According to PBEsol, Sr4Pb4S4Te3Se (space group R3m) has a ΔH_mix relative to SrPbSSe (R3m) and SrPbSTe (R3m) of 8.753 meV per atom and a reciprocal of the direction-averaged inverse hole effective mass of 0.405 m_e.